Simulation summary

Within PBE, rhombohedral HgPbSSe [R3m] is found to have an E_form of -0.25 eV atom⁻¹.

Within PET-OMat-S (machine-learned potential), rhombohedral Ru₃Ta [R3̄m] is found to have an E_form of -0.18 eV atom⁻¹.

Within LDA, WVS2Te2 [P3m1] (remark: doubtful: it includes the strain energy of another functional's geometry) is found to have an E_form of -0.59 eV atom⁻¹.

Within LDA, rhombohedral Bi₂PbSi [R3m] is found to have an E_form of 0.28 eV atom⁻¹.

Within PET-OMat-S (machine-learned potential), monoclinic Hf₂MoN₆Zr₃ [Cm] is found to have an E_form of -1.52 eV atom⁻¹.

tetragonal AsCa₄Sn [I4mm] was studied in WC (remark: doubtful: it includes the strain energy of another functional's geometry), where its E_form equals -0.74 eV atom⁻¹.

rhombohedral Al₃CrO₆ [R3] was studied in r2SCAN (remark: doubtful: it includes the strain energy of another functional's geometry), where its E_form equals -3.11 eV atom⁻¹.

Cs2PNO6 [Pm] was studied in SevenNet-0 (machine-learned potential), where its E_form equals -1.57 eV atom⁻¹.

hexagonal CoSb₆Se₂ [P6̄2m] was studied in LDA, where its E_form equals 0.12 eV atom⁻¹.

Within PW91, monoclinic GeNi₄Si₃ [Pm] is found to have an E_form of -0.41 eV atom⁻¹.

monoclinic AlLa₂NiO₆ [C2/m] was studied in RPBE (remark: doubtful: it includes the strain energy of another functional's geometry), where its E_form equals -2.58 eV atom⁻¹.

Within MACE-MPA-0 (machine-learned potential), trigonal AlAsIn₂P₂ [P3m1] is found to have an E_form of -0.32 eV atom⁻¹.

monoclinic Al₃B₅N₈ [Pm] was studied in r²SCAN+rVV10 (remark: doubtful: it includes the strain energy of another functional's geometry), where its E_form equals -1.09 eV atom⁻¹.

Within r2SCAN, YRu3Si2 [P6/mmm] (remark: doubtful: it includes the strain energy of another functional's geometry) is found to have an E_form of -0.68 eV atom⁻¹.

tetragonal FeNd₂O₄ [I4/mmm] was studied in PBEsol, where its E_form equals -2.74 eV atom⁻¹.

tetragonal BaCu₂O₂ [I4₁/amd] was studied in PBE, where its E_form equals -1.34 eV atom⁻¹.

rhombohedral GaInSe₂ [R3m] was studied in PBE+D3(BJ), where its E_form equals -0.50 eV atom⁻¹.

Within PBE, InGa2AlSe6 [R3] is found to have an E_form of -0.51 eV atom⁻¹.

Within PET-OMat-S (machine-learned potential), rhombohedral C₃Si₃Sn₂Ta₂ [R3m] (remark: doubtful: it includes the strain energy of another functional's geometry) is found to have an E_form of 0.50 eV atom⁻¹.

Cd2SSe [R-3m] was studied in SevenNet-l3i5 (machine-learned potential), where its E_form equals -0.49 eV atom⁻¹.

Within PET-OMat-S (machine-learned potential), rhombohedral CaS₃Sn [R3m] is found to have an E_form of -0.78 eV atom⁻¹.

Within r²SCAN+D3(BJ), tetragonal CdTe₂Zn [P4̄m2] (remark: doubtful: it includes the strain energy of another functional's geometry) is found to have an E_form of -0.52 eV atom⁻¹.

orthorhombic PdSi₃Ti₂ [C222] was studied in PBE, where its E_form equals -0.46 eV atom⁻¹.

Ca2NH [P-3m1] was studied in PBE, where its E_form equals -0.73 eV atom⁻¹.

Within PBE, monoclinic C₈Si₇Sn [Pm] is found to have an E_form of -0.08 eV atom⁻¹.

orthorhombic Hf₃O₈Si [Amm2] was studied in LDA (remark: doubtful: it includes the strain energy of another functional's geometry), where its E_form equals -3.60 eV atom⁻¹.

Within MACE-MPA-0 (machine-learned potential), hexagonal Sn₂V [P6₄22] is found to have an E_form of 0.20 eV atom⁻¹.

Within SevenNet-0 (machine-learned potential), monoclinic CuMg₅O₆ [C2/m] is found to have an E_form of -2.34 eV atom⁻¹.

orthorhombic AlCNa₃Se [Ima2] was studied in WC (remark: doubtful: it includes the strain energy of another functional's geometry), where its E_form equals -0.19 eV atom⁻¹.

A freestanding sheet of GeSe₂Zn was studied in LDA (remark: doubtful: it includes the strain energy of another functional's geometry), where its E_form equals -0.24 eV atom⁻¹.

monoclinic NbO₅V [Pm] was studied in PBE (remark: doubtful: it includes the strain energy of another functional's geometry), where its E_form equals -2.34 eV atom⁻¹.

cubic barium fluoride was studied in PBE, where its E_form equals -3.87 eV atom⁻¹. As measured, BaF2 (Fm-3m) has a formation enthalpy of -1207.1 kJ/mol (298 K).